First-principles data

LiBiF4 (lithium bismuth fluoride) [I4_1/a]; r²SCAN shifted to the HSE06 gap with spin–orbit coupling; n(0): 1.72; electronic contribution to the dielectric constant: 2.95; index of refraction n for 589 nm light: 1.75; long-wavelength birefringence: 0.025; Δn at 589 nm: 0.025; reciprocal dispersive power: 35
KAgBeF5 (potassium silver beryllium fluoride) [C2/c]; r²SCAN shifted to the HSE06 gap; n(0): 1.62; electronic contribution to the dielectric constant: 2.61; index of refraction n for 589 nm light: 1.72; long-wavelength birefringence: 0.367; Δn at 589 nm: 0.582; photon energy at which the direct absorption coefficient reaches 1 μm⁻¹: 3.04 eV
chlorspodiosite (Ca2(PO4)Cl); r²SCAN shifted to the HSE06 gap; n(0): 1.69; electronic contribution to the dielectric constant: 2.87; index of refraction n for 589 nm light: 1.71; long-wavelength birefringence: 0.016; Δn at 589 nm: 0.016; reciprocal dispersive power: 62; vs experimental value: refractive index = 1.665 (chlor-spodiosite, at 589 nm, middle principal value)
Na2AlVF7 (sodium aluminum vanadium fluoride) [Imma]; r²SCAN+U shifted to the HSE06 gap; n(0): 1.41; electronic contribution to the dielectric constant: 1.98; index of refraction n for 589 nm light: 1.41; long-wavelength birefringence: 0.017; Δn at 589 nm: 0.019; reciprocal dispersive power: 78